DFT results

compound & system & functional & remark & result \\
\hline
NH$_{2}$ on a-SiO$_{2}$ with 2.1 OSiMe3 and 2.1 OH per nm² & not dissociated, surface concentration 0.69E14 cm-2 & ωB97M-V//r2SCAN+rVV10 & not checked against measurements; distant slab atoms move, so it may depend on the cell's size; one small patch, and a learned potential made the glass; the surface is metastable, as it has a lower form; at best metastable, as a reacted form is lower in r2SCAN+rVV10 & adsorbate binding energy E$_{b}$ (more negative = stronger binding) -0.55 eV \\
Al(CH$_{3}$)$_{2}$I adsorbate on Al$_{3}$Ti(110), Al-terminated & - & rev-vdW-DF2 & this method missed its lab check; an adsorbate has partly split; some starts fell apart, so it may be short-lived & adsorption energy ΔE$_{ads}$ (exothermic negative) -1.32 eV; formation energy taking Al(s), CH$_{4}$(g), HI(g) and H$_{2}$(g) as the reference states -1.05 eV \\
SiCl$_{4}$ adsorbed on hydroxylated m-ZrO$_{2}$($\bar{1}$11), 4.5 bridging OH nm⁻² & not dissociated, surface concentration 0.75E14 cm-2 & HSE06-D3//r2SCAN+rVV10 & not checked against measurements; partly dissociated, with a bond stretched by over 18%; a bond of the surface opens & adsorbate binding energy E$_{b}$ (more negative = stronger binding) -2.68 eV \\
fluorine atom bound to the bare rhodium(111) surface & at an adsorbate coverage of 1.01 per square nanometre & vdW-DF2 & the same calculation in r2SCAN+rVV10 missed its lab check & adsorbate binding energy E$_{b}$ (more negative = stronger binding) -3.57 eV; binding energy relative to ½ F$_{2}$ (negative = more stable than ½ F$_{2}$) -2.66 eV \\
GaEt3 adsorbed on bare α-Al2O3(0001) & not dissociated, surface concentration 0.73E14 cm-2 & RPBE-D3//r2SCAN+rVV10 & not checked against measurements; at best metastable, as a reacted form is lower in r2SCAN+rVV10 & adsorbate binding energy E$_{b}$ (more negative = stronger binding) -1.80 eV \\
GaEt3 adsorbed on β-Si3N4(0001) with 6.0 F and 6.0 NH per nm² & not dissociated, surface concentration 0.67E14 cm-2 & r2SCAN+rVV10 & not checked against measurements & adsorbate binding energy E$_{b}$ (more negative = stronger binding) -0.77 eV \\
HBr adsorption on NH$_{2}$- and H-covered Si(100)-2×1, one NH$_{2}$ and one H per dimer, all NH$_{2}$ on the same side of the row & not dissociated, surface concentration 0.85E14 cm-2 & RPBE-D3//r2SCAN+rVV10 & not checked against measurements; at best metastable, as a reacted form is lower in r2SCAN+rVV10 & adsorbate binding energy E$_{b}$ (more negative = stronger binding) -0.27 eV \\
(benzene)(1,3-cyclohexadiene)ruthenium adsorbed on amorphous HfO2 with 6.7 OH per nm² & not dissociated, surface concentration 0.84E14 cm-2 & HSE06-D3//r2SCAN+rVV10 & not checked against measurements; one small patch, and a learned potential made the glass & adsorbate binding energy E$_{b}$ (more negative = stronger binding) -1.52 eV \\